PBEsol on r2SCAN geometries predicts that Mg substituting for W at the (112) coherent twin boundary in W (space group Im$\bar{3}$m, no. 229) (remark: not checked against measurements; the reference site may not be converged) has a segregation energy at the site closest to the fault plane (negative = bound) of 0.092 eV and an E$_{seg}$ at the most stable site near the fault, negative for binding of -0.093 eV. r2SCAN+rVV10 with HSE06 band edges gives a silver dopant on a cadmium site in hexagonal CdS (with the pure elements as reservoirs) (remark: not checked against measurements) a defect formation energy E^f for a mid-gap Fermi level of 2.10 eV and a favoured charge state with the Fermi energy at the middle of the band gap of -1 e.